DFT results

AlGeY2 (Amm2) was studied in r²SCAN (remark: metallic, and in good metals electrons carry most of the heat), where its ratio of bulk to shear moduli (K/G) equals 1.38, its longitudinal speed of sound equals 5.59 km s⁻¹, its transverse sound velocity equals 3.39 km s⁻¹, its average sound speed v_avg equals 3.75 km s⁻¹, its characteristic Debye temperature Θ equals 388 K and its κ_min equals 0.83 W/m-K.
CuLiO2 (C2/m) was studied in r²SCAN, where its elastic tensor component C11 equals 115 GPa, its elastic tensor component C12 equals 35.0 GPa, its elastic tensor component C13 equals 34.0 GPa, its elastic tensor component C22 equals 387 GPa, its elastic tensor component C23 equals 66.7 GPa and its elastic tensor component C33 equals 193 GPa.
Within r²SCAN, AsCa2Rh3 (R-3m) is found to have an occupation n_4d per Rh atom of 8.6, an occupied Rh 4d band centre relative to EF of -2.21 eV, an occupation n_4s per As atom of 1.6, an occupied As 4s band centre relative to EF of -12.14 eV, an occupation n_4p per As atom of 3.8 and an occupied As 4p band centre relative to EF of -4.42 eV.
CsMnNpS3 (P21/m) was studied in r²SCAN+rVV10 shifted to the HSE06 gap, where its calculated energy difference ΔE (absorption onset minus band gap) equals 0.18 eV, its direct absorption onset at α = 10 μm⁻¹ equals 2.03 eV, its α_direct at λ = 589 nm equals 11 per μm and its ideal solar cell efficiency for a 0.5 μm thick absorber with direct absorption only equals 23.5 %.
BiO6RuSr (P-31c) was studied in r²SCAN, where its pressure derivative of the band gap equals -0.5 meV/GPa, its calculated bandgap volume deformation potential αV equals 0.04 eV, its calculated volume deformation potential of the minimum direct band gap equals -0.46 eV, its relative change in magnetic moment per unit volumetric strain, (dM/M)/(dV/V) equals 0.04 and its bulk modulus under hydrostatic loading equals 81.3 GPa.
Bi2LaSb2 (Cmcm) was studied in r²SCAN+rVV10, where its interband ε2 at 3 eV equals 17 and its interband ε2 at 5 eV equals 6.7.
Within r²SCAN, Ni2RhZn6 (P-3m1) is found to have a L* value of 80, a CIELAB a* (+ red, − green) of -4, a CIELAB yellow-blue coordinate b* of 10 and a CIELAB chroma of 10.
CuNiO2 (P63/mmc) was studied in r²SCAN+U, where its ε1 at 633 nm equals -0.39 and its imaginary part of the dielectric constant at a wavelength of 633 nm equals 5.2.
Within r²SCAN + SOC, LaCrFe11 (Imm2) is found to have a magnetic anisotropy energy density of 0.24 MJ/m³, a MAE of 0.022 meV per magnetic atom, a magnetic anisotropy field HK of 0.38 T, a κ (magnetic hardness) of 0.34, a BH_max limit of 368 kJ/m³ and a spin magnetisation of 1.60 T.
C10H16Cl4N6Pd (P-1) was studied in r²SCAN+rVV10, where its elastic tensor component C44 equals 8.2 GPa, its elastic tensor component C55 equals 6.3 GPa, its elastic tensor component C66 equals 7.7 GPa, its elastic tensor component C14 equals 5.8 GPa, its elastic tensor component C15 equals 1.7 GPa and its elastic tensor component C16 equals -3.6 GPa.
GaZn3 (Pm-3m) was studied in r²SCAN, where its L* value equals 92, its CIELAB a* (+ red, − green) equals 3, its CIELAB yellow-blue coordinate b* equals -5 and its CIELAB chroma equals 5.
Ag2ZnGaS4 (I-4) was studied in r²SCAN, where its ε1 at 633 nm equals 3.3 and its imaginary part of the dielectric constant at a wavelength of 633 nm equals 0.88.
InSbTe3 (P21/m) was studied in HSE06, where its calculated energy gap including spin-orbit interaction equals 0.00 eV.
In2MgSe2Te2 (C2) was studied in r²SCAN+rVV10, where its formation energy equals -0.74 eV atom⁻¹.
Within r²SCAN, Ag2F8Hf (P-3m1) is found to have an electron eff. mass (ab plane) of 14 m_0 and an electron effective mass along [001] of 0.38 m_0.
Pd2TeY5 (I4/mcm) was studied in r²SCAN, where its small-sphere absorption in water over the 400–700 nm range equals 25 μm²/μm³ and its small-sphere absorption in water over the 700–1350 nm range equals 6.1 μm²/μm³.